At the DFT (r2SCAN) level, AgCuGa2O4 in P-6m2, hexagonal shows a K_0 of 167 GPa.

At the PET-MAD, by classical dynamics at 300 K level, Nb3AlC in Cmcm, orthorhombic (temperature: 1600) shows a linear expansion coefficient α at 300 K from uMLIP molecular dynamics of 8.2 ppm/°C.

According to DFT (r2SCAN), Ti5TaC3(1 0 0) in C2/m, monoclinic (remark: on the Ti4Ta2C3 side of (100), next to Ta) has a r2SCAN H2* dissociation barrier of 0.01 eV and a r2SCAN saddle-point energy for H2 dissociation of -0.28 eV.

At the DFT (r2SCAN) level, the (101) surface of Co14Pd in P42/mnm shows a surface energy σ of 2.18 J m⁻².

At the DFT (r2SCAN) level, the V_O (q = 0) defect in CsAlSiO4 in Pnma, orthorhombic (O-rich) shows a defect formation energy of 5.97 eV.

At the r2SCAN+rVV10 level, RuMo2Se4 in P-1 shows a V/N of 21.2 Å^3/atom.

At the DFT (r2SCAN) level, YWN2 in Pnma, orthorhombic shows a shear modulus G of 160 GPa and an elastic modulus (E) of 394 GPa.

According to G0W0@r2SCAN (with r2SCAN's spin-orbit coupling added), Ag2SeO4 in Fddd has a minimum vertical band gap from one-shot GW with spin-orbit coupling of 2.33 eV and a calculated difference between the direct and fundamental band gaps (G0W0+SOC) of 0.00 eV.

According to DFT (r2SCAN), Nd4Ti3SnO14(10-14) in R-3m, rhombohedral has a surface energy σ of 1.26 J m⁻².

According to RPBE, the (100) surface of Fe3GaSi2 in P212121 (slab: large) has an oxygen adsorption energy calculated with the RPBE functional of -0.417 eV.

At the r2SCAN+rVV10 level, the V_Cd (q = 0) defect in ordered Mg0.5Cd0.5Se in P-4m2, tetragonal (Cd-rich) shows a defect formation energy of 4.19 eV.

According to DFT (r2SCAN), GaSnO2 in R-3m has a mass density of 6.90 g/cm³, an E_hull (compound itself excluded from the hull) of 131 meV/atom, an atomisation energy per atom of 4.47 eV per atom and a DOS at the Fermi level of 0.10 per eV per atom.

According to hybrid DFT (HSE06), Bi4Ta2O11 in P-1, triclinic (remark: without LO-TO splitting) has a highest phonon wavenumber at q = 0 (without LO–TO splitting) of 917 cm-1.

At the DFT (r2SCAN) level, TiRh4CdIn2 in I4/mmm, tetragonal shows a magnetic moment of 0.00 μ_B/atom.

At the r2SCAN+U+rVV10 level, Cu5O2(AsO4)2 in P-1, triclinic shows a highest magnetic moment on any atom of 0.70 Bohr magnetons, a magnetization of 0.00 T and an energy of the lowest non-ferromagnetic order relative to the ferromagnetic state of -12 meV per magnetic atom.

According to DFT (r2SCAN), the (11-20) surface of Sr3HoRhO6 in R-3c has a surface energy σ of 0.99 J m⁻².